At the HSE06 level, O vacancy with 2 added H atoms near the amorphous HfO₂/amorphous In₂O₃ interface (in the amorphous HfO₂, 1.0 Å away from interface 1) (remark: one site in one model; shallow levels aren't counted; the passivant doesn't stay bonded at the defect) shows a stable charge across the gap of amorphous In2O3 of 4 e.